{"formula": "CaGd2Te4", "sg": "P2/m", "xc": "r2SCAN+rVV10", "splitting between the top valence band and the next same-spin band [eV]": 0.00}
{"formula": "Sr2Cu3O2Se2", "sg": "I4/mmm", "xc": "DFT-r2SCAN", "slope of ln(magnetic moment) vs. ln(volume)": -2.05, "incompressibility K [GPa]": 73.0}